Calculated properties

We ran DFT-PBEsol on AlB2-type ScB₂ (P6/mmm) (external pressure of 3 GPa) and found that its DOS near EF (about ±0.2 eV) is 0.304 states/eV per atom and its average vF is 6.100 10⁵ m/s.
When Hg₂AsCl (R3m) is calculated with SCAN, the DOS near EF (about ±0.2 eV) is 0.151 states/eV per atom and the average vF is 3.180 10⁵ m/s.
We ran SCAN on CsCl-type CeMg (remark: doubtful) and found that its DOS near EF (about ±0.2 eV) is 3.868 states/eV per atom and its electron spin polarization in an energy window around EF is 74.36 %.
When Mg₂ZnPd (Fm-3m) is calculated with DFT-PBE, the DOS near EF (about ±0.2 eV) is 0.306 states/eV per atom and the average vF is 11.12 10⁵ m/s.
We ran PW91 on SnPbGe₂ (P-4m2) (-0.5% (110) biaxial strain) (remark: doubtful) and found that its DOS near EF (about ±0.2 eV) is 0.129 states/eV per atom.
We ran DFT (r2SCAN) on Re₂AgGa (P4/mmm) and found that its DOS near EF (about ±0.2 eV) is 0.848 states/eV per atom and its average vF is 4.562 10⁵ m/s.
When CsRb (P4/mmm) (+2% (100) biaxial strain) is calculated with PW91, the DOS near EF (about ±0.2 eV) is 0.992 states/eV per atom, the average vF is 4.600 10⁵ m/s, the E(ε) − E(0) is 1.169 meV/atom and the mean in-plane stress σ∥ (positive = tensile) is 0.102 GPa.
When Fe₆AlBiN₂ (Fm-3m) is calculated with DFT-PBEsol, the DOS near EF (about ±0.2 eV) is 1.008 states/eV per atom, the electron spin polarization in an energy window around EF is -46.80 % and the highest spin moment of any atom is 1.659 μB.